Computed values

Task: estimate the ωB97M-V/SMD//B3LYP-D4 with 12 explicit outer waters result for the aqueous-phase deprotonation step [Au(C$_2$HO$_4$)(H$_2$O)] → [Au(C$_2$O$_4$)(H$_2$O)]⁻ + H⁺ (ligand, in any protonation state: oxalate) (remark: this method missed its lab check; the method's mean absolute error on like measurements is 1.6 log units).
Answer: pKa at 25 °C 1.1 and standard Gibbs energy of reaction at 25 °C 6.2 kJ/mol

Q: What does r²SCAN give for polar orthorhombic (Pca21) ZrO2 with Sr on 6.25% of the cation sites and compensating vacancies on 3.12% of the O sites ((001) film at +2% biaxial strain, one quasi-random Zr30Sr2O62 cell, uniform polarization reversal with oxygen crossing the cation planes, through Pbcm) (remark: the same calculation in r2SCAN+rVV10 missed its lab check; real films switch at far lower fields)?
A: The intrinsic coercive field from the path's steepest slope (forward) is 15.7 MV/cm and the intrinsic coercive field from the path's steepest slope (backward) is 15.7 MV/cm.